sliding vdW homobilayer of InSe (0° twist, initial stacking AbbA BccB, final stacking AbbA CaaC), anion sites in capitals, lowest plane first, at a biaxial strain of +4% / HSE06-D3(BJ) on r2SCAN+rVV10 geometries (remark: not checked against measurements) / change in the electrostatic potential step (top vacuum minus bottom vacuum): -62.4 mV / switchable 2D polarisation (half the magnitude of the change in vertical dipole per unit area): 0.276 pC/m
amorphous Ta2O5 surface with 4.7 OH groups per nm² on which MoCl5 has dissociated into adsorbed MoCl4 and Cl (one O atom moves from the surface to Mo as the product relaxes), reaction MoOCl4* + H2 → MoHCl4(OH)*, in-plane cell area 1.27 nm² / r2SCAN+rVV10 (remark: one patch of a glass that a learned potential made; the precursor's own reaction is doubtful; the reference surface relaxed to a lower form; the slab has a lower form) / dTS(H–O) of the bond formed in the reaction: 1.17 Å / dTS(Mo–H) of the bond formed in the reaction: 1.82 Å / transition-state distance of the cleaved H-H bond: 1.16 Å / lower bound on the imaginary frequency of the transition state: 1407 cm⁻¹
Pca2_1 Hf0.5Zr0.5O2:(La,Ti) with 12.5% La and 6.25% Ti on the cation sublattice and 3.12% charge-compensating V_O on the O sublattice, zero stress, one Hf13Zr13La4Ti2O62 SQS supercell, coherent switching, oxygen moving across the cation planes, Pbcm pathway / r2SCAN+rVV10 (remark: this method missed its lab check; includes an atom's hop to another site; real films switch at far lower fields) / forward-switching intrinsic Ec, from the steepest gradient of the energy–polarization path: 20.9 MV/cm / Ec,int from the path's maximum slope, backward direction: 39.1 MV/cm
Au on Se's site in free-standing monolayer 2H-WSe2 / HSE (remark: such values missed their lab check) / (+/0) level relative to the valence band maximum: 0.77 eV / (+/0) level's depth below the conduction band minimum: 1.31 eV / (+1/0) charge transition level relative to the vacuum level: -4.71 eV / (0/−) level relative to the valence band maximum: 1.71 eV / (0/−) level's depth below the conduction band minimum: 0.37 eV / (0/-1) charge transition level relative to the vacuum level: -3.77 eV
elementary step RhCl(PF3)2* → Rh(PF3)2* + Cl* on Cl-covered Rh(111) with 2.5 preadsorbed Cl atoms per nm², slab cell with a surface area of 1.57 nm² / harmonic transition-state theory on rev-vdW-DF2 (remark: this method missed its lab check on clean surfaces' barriers; may be too fast, as any rise to the separated fragments isn't counted) / log10 of the probability of reaction per impinging gas molecule at 300 °C, provided the layer does not block it: 0.0
silicon, N interstitial defect, defect charge -1, C2 point symmetry / PBEsol at r2SCAN's lattice / ⟨d(N–Si)⟩ (defect N, 2 neighbors, 64-site cell, 1 k-point): 1.668 Å
a free-standing (001) film of 3 cation layers cut from polar orthorhombic (Pca21) HfO2, polar axis c, bare / r2SCAN on r2SCAN+rVV10 geometries (remark: not checked against measurements; includes the effect of the field from its faces' net charge; it may have no barrier to the lower form; only metastable) / surface excess energy per unit area relative to the parent crystal, averaged over both sides: 2.438 J/m² / excess energy over the monoclinic bulk crystal (space group P21/c): 1390.4 meV per cation
bare W(110), tricarbonyl(trimethylenemethane)ruthenium adsorbed on a full inhibitor layer of butanethiol (bound by BuSH → C4H9* + S* + ½ H2; 2.7 per nm²), 1.48 nm² cell / r2SCAN+rVV10 / smallest separation between an H atom of the molecule and an S atom of an inhibitor: 2.88 Å / elevation of the precursor's Ru above the highest non-hydrogen atom of the undisturbed layer: 1.9 Å / Bader charge of the adsorbate: -0.01 e